- reaction Ru(CH3)Cp(CO)2* → RuCp(CO)2* + CH3* on Ru(0001) precovered with 10.1 O per nm², 1.59 nm² cell: RPBE//rev-vdW-DF2 (remark: any barrier to entering the layer is left out; the top lies below the separated reactants or products) transition-state energy relative to the gas-phase reactant 1.44 eV
- reaction Si(CH3)(N(CH3)2)* → N(CH3)2* + SiCH3* on W(110): harmonic transition-state theory on rev-vdW-DF2 (remark: this method missed its lab check on barriers) decadic logarithm of the forward rate coefficient in s⁻¹ at 200 °C 6.1, decadic logarithm of the forward rate coefficient in s⁻¹ at 300 °C 7.4, decadic logarithm of the forward rate coefficient in s⁻¹ at 400 °C 8.4, log10 of the reverse rate constant in s⁻¹ at 300 °C, per site at unit coverages 1.5
- baddeleyite (ZrO2), point defect Cr_Zr, charge 0, spin 1, about C1 symmetry, nucleus: Zr with 7 O at 2.06 to 2.28 Å, 3.27 Å from the atom with the most spin: hybrid DFT (HSE06) (remark: not checked against measurements) quadrupolar coupling constant of ⁹¹Zr -25.9 MHz, ηQ 0.08
- ZrC (space group #225), point defect Si_i: RPBE on r2SCAN geometries (remark: not checked against measurements) E_sol(Si) vs. bulk Si 4.78 eV
- amorphous 1:3:6 indium-gallium-zinc oxide, In atom (bonded to 5 O at 2.10 to 2.18 Å), defect-free, quenched sample 5: DFT (r2SCAN) (remark: such values missed their lab check, which had only other elements; a learned potential made the glass) ¹¹⁵In NQCC (C_Q) 330 MHz, asymmetry parameter η of the electric field gradient tensor 0.47
- (101) surface of α-cristobalite SiO2 with 4.9 Q³ silanols/nm², band of the C-H stretch of CH3 bonded to N (the lower in wavenumber of 2 such; 4 modes per cell) at the reacting site after the step O-SiMe3* + Sn(NMe2)4 → O-Sn(NMe2)3* + SiMe3(NMe2) (earlier: SiMe3(NMe2) binds at O-H and loses NMe2 as HNMe2), 1.6 nm² cell: rev-vdW-DF2 (remark: the product may have lower forms) mean bond length ⟨r⟩ of the stretching bonds 1.110 Å
- gas-phase EI fragmentation BCl2(NiPr2) + e⁻ → [BCl(NiPr2)]⁺ + Cl + 2e⁻: PBE0-D3(BJ)//ωB97X-D3(BJ) (remark: not checked against measurements) reaction threshold energy from thermochemistry at 0 K 10.92 eV
- the reaction SiH2Cl2* → SiH2Cl* + Cl* on Co/Si-terminated CoSi(100) precovered with 1.9 (EtCp) per nm², 1.56 nm² cell: rev-vdW-DF2 (remark: this method missed its lab check on clean surfaces' barriers; the barrier may be too high, as the path starts above the reactants' lowest state) reverse activation barrier from the separately adsorbed products 0.77 eV, transition-state energy relative to the gas-phase reactant -1.10 eV
- Ta2C (space group #164), La dissolved, rich limits set by the pure elements or spontaneous vacancies, ignoring other compounds: RPBE on r2SCAN geometries (remark: the same calculation in r2SCAN missed its lab check) equilibrium Ea for Ta-vacancy-assisted diffusion from the ground-state site, Ta-rich 7.23 eV, activation energy for Ta-vacancy-mediated diffusion at equilibrium under C-rich conditions, referenced to the most stable site 6.24 eV
- diffusion of the pair of substitutional Cu and a vacancy on Si sites along the (211) twin boundary in C11b WSi2: DFT (PBEsol) (remark: not checked against measurements) E_seg relative to the same defect in bulk WSi2 (negative = bound) -1.33 eV
- unfunctionalized NiAl(110), ordered monolayer of the carboxylic acid C13H26O2 (R-COOH → RCOO* + ½ H2, R = dodecyl), 4.33 molecules per nm², 1 per cell: BEEF-vdW on rev-vdW-DF2 geometries (remark: this kind of calculation missed its lab check; such changes were mostly too negative) overlayer-induced change in work function ΔW -1.73 eV
- individual cobalt adatom on a two-monolayer pseudomorphic copper film on Rh(111): r2SCAN+rVV10 (remark: not checked against measurements; the program warned about an electronic state; the slab's magnetism may be an artefact; the added element's arrangement is assumed) minimum activation energy for surface diffusion by hopping 0.016 eV, activation barrier for atomic exchange between the adatom and the surface layer 0.621 eV
- amorphous Ga-Zn-O with Ga:Zn = 5:1, O atom (neighbours Ga at 1.80 Å (which has 3 O), Ga at 1.82 Å (4 O); 3.53 Å from the defect) at an O vacancy holding one H (charge 0; as H on metal; the missing O was bonded to 3 Ga; nearest metals Ga at 1.8 Å, Ga at 1.9 Å, Ga at 2.5 Å, Ga at 3.0 Å and Zn at 3.0 Å): HSE06 on r2SCAN geometries (remark: a learned potential made the glass; this form is never the stable one in HSE06) Ns↑ − Ns↓ in the atom's PAW sphere 0.005 electrons, p-orbital spin population in the atom's PAW sphere 0.146 electrons
- amorphous 3:1:2 indium-gallium-zinc oxide, Ga atom (neighbours O at 1.85, 1.87 and 1.89 Å; nearest metal Zn at 2.89 Å; 1.78 Å from the defect) with the most spin in its sphere at an O vacancy with one H 3.6 Å away (charge 0; as H on metal; the missing O was bonded to 3 In and 1 Ga; the metals nearest to the vacant site are Zn at 1.7 Å, Ga at 1.8 Å, In at 2.5 Å, Zn at 2.9 Å and Zn at 3.5 Å): LAK on r2SCAN geometries (remark: a learned potential made the glass; this form is never the stable one in HSE06) Ns↑ − Ns↓ in the atom's PAW sphere 0.082 electrons, p-orbital spin population in the atom's PAW sphere 0.092 electrons, atomic d spin population ρd within the PAW radius 0.010 electrons
- a free-standing (110) film of 6 cation layers cut from tetragonal (P42/nmc) Hf0.5Zr0.5O2, indexed on a 3.6 × 3.6 × 5.2 Å cell, Hf and Zr in alternate planes, with 1 × (O replaced by NH) on each face per 26 Å² cell: r2SCAN+rVV10 (remark: not checked against measurements; the bare film is only metastable; it may have no barrier to the lower form; sensitive to the arrangement of H; only metastable) ionization energy shift with respect to the bare film (referenced to the bulk band edge, average of both faces) -1.15 eV
- GaN, nearest-neighbor P_N–Mg_Ga pair, charge 0, spin 1/2, about C3v symmetry, nucleus: N with 3 Ga at 1.91 to 1.93 Å and 1 Mg at 1.99 Å, 3.28 Å from the atom with the most spin, mean of 3 alike: r2SCAN on HSE06 geometries ¹⁴N nuclear quadrupole coupling constant -1.87 MHz, atomic spin population (Voronoi partitioning) 0.068 electrons